| Compound | System | Theory | Remark | Result |
|---|---|---|---|---|
| amorphous-phase GeS₂ | reaction Ge-S + HBr → Ge-Br + H-S of one molecule with one Ge-S bond, at one 2.21 Å bond picked as typical, with the attacked Ge bonded to 4 S, and the leaving S to 2 Ge at an angle of 98° to the bond, at the transition state | r2SCAN+rVV10 | a learned potential made the glass; leaves out any barrier to the bond's final parting | imaginary frequency ω_i of the unstable mode in an otherwise rigid glass 175 1/cm; distance of the departing sulfur atom from the attacked germanium atom 2.35 angstrom; Ge(attacked)–Br(molecule) distance 2.90 angstrom; distance between the attacking molecule's bromine and the transferring hydrogen 2.03 angstrom; S···H distance (leaving atom to transferred atom) 1.42 angstrom |
| amorphous-phase Ta₃N₅ | reaction Ta-N + NH3 → Ta-NH2 + H-N of one molecule with one Ta-N bond, at one 2.06 Å bond picked as typical, with the attacked Ta bonded to 5 N, and the leaving N to 4 Ta at angles of 100°, 112° and 134° to the bond, at the transition state | r2SCAN+rVV10 | a learned potential made the glass; other bonds change too; the attacked bond doesn't fully break | imaginary frequency ω_i of the unstable mode in an otherwise rigid glass 797 1/cm; distance of the departing nitrogen atom from the attacked tantalum atom 2.24 angstrom; Ta(attacked)–N(molecule) distance 2.29 angstrom; distance between the attacking molecule's nitrogen and the transferring hydrogen 1.39 angstrom; N···H distance (leaving atom to transferred atom) 1.20 angstrom |
| amorphous-phase TiO₂ | reaction Ti-O + CH3OH → Ti-OCH3 + H-O of one molecule with one Ti-O bond, at one 2.08 Å bond picked for a low transition state, with the attacked Ti bonded to 5 O, and the leaving O to 2 Ti at an angle of 143° to the bond, at the transition state | r2SCAN+rVV10 | a learned potential made the glass; other bonds change too; the attacked bond doesn't fully break | imaginary frequency ω_i of the unstable mode in an otherwise rigid glass 432 1/cm; distance of the departing oxygen atom from the attacked titanium atom 2.38 angstrom; Ti(attacked)–O(molecule) distance 2.22 angstrom; distance between the attacking molecule's oxygen and the transferring hydrogen 1.18 angstrom; O···H distance (leaving atom to transferred atom) 1.22 angstrom |
| OSG (SiCOH) with one methyl group per Si atom (modeled as Si₂₂C₂₂O₃₃H₆₆) | reaction Si-O + CH3OH → Si-OCH3 + H-O of one molecule with one Si-O bond, at one 1.62 Å bond picked as typical, with the attacked Si bonded to 3 O and 1 C, and the leaving O to 2 Si at an angle of 132° to the bond, at the transition state | r2SCAN+rVV10 | the glass is a bond-switching model | imaginary frequency ω_i of the unstable mode in an otherwise rigid glass 782 1/cm; distance of the departing oxygen atom from the attacked silicon atom 1.92 angstrom; Si(attacked)–O(molecule) distance 1.80 angstrom; distance between the attacking molecule's oxygen and the transferring hydrogen 1.15 angstrom; O···H distance (leaving atom to transferred atom) 1.26 angstrom |
| organosilicate glass (SiCOH) with CH2 as a quarter of its bridges (modelled as Si32C16O48H32) | reaction Si-C + HBr → Si-Br + H-C of one molecule with one Si-C bond, at one 1.87 Å bond picked for a low product, with the attacked Si bonded to 2 O and 2 C, and the leaving C to 2 H and 2 Si at angles of 103°, 114° and 116° to the bond, at the transition state | r2SCAN+rVV10 | the glass is a bond-switching model; other bonds change too | imaginary frequency ω_i of the unstable mode in an otherwise rigid glass 685 1/cm; distance of the departing carbon atom from the attacked silicon atom 2.16 angstrom; Si(attacked)–Br(molecule) distance 2.39 angstrom; distance between the attacking molecule's bromine and the transferring hydrogen 3.57 angstrom; C···H distance (leaving atom to transferred atom) 1.65 angstrom |
| amorphous GeSe | reaction Ge-Ge + HF → Ge-F + H-Ge of one molecule with one Ge-Ge bond, at one 2.55 Å bond picked as typical, with the attacked Ge bonded to 2 Se and 2 Ge, and the leaving Ge to 3 Se and 1 Ge at angles of 105°, 115° and 132° to the bond, at the transition state | r2SCAN+rVV10 | a learned potential made the glass | imaginary frequency ω_i of the unstable mode in an otherwise rigid glass 114 1/cm; Ge(attacked)–Ge(leaving) distance 3.38 angstrom; Ge(attacked)–F(molecule) distance 2.29 angstrom; distance between the attacking molecule's fluorine and the transferring hydrogen 1.03 angstrom; Ge···H distance (leaving atom to transferred atom) 1.90 angstrom |
| hydrogenated amorphous carbon (a-C:H) with 36% H (modelled as C96H54) | reaction C=C + HBr → C(Br)-CH of one molecule with one C=C bond, at one 1.34 Å bond picked as typical, with the attacked C bonded to 1 H and 2 C, and the double bond's other C to 3 C at angles of 114° and 123° to the bond, at the transition state | r2SCAN+rVV10 | the glass is a bond-switching model; the highest of 2 saddles | imaginary frequency ω_i of the unstable mode in an otherwise rigid glass 51 1/cm; distance from the attacked C to the double bond's other C 1.48 Å; C(attacked)–Br(molecule) distance 2.47 angstrom; distance between the attacking molecule's bromine and the transferring hydrogen 2.23 angstrom; distance from the double bond's other C to the transferred H 1.08 Å |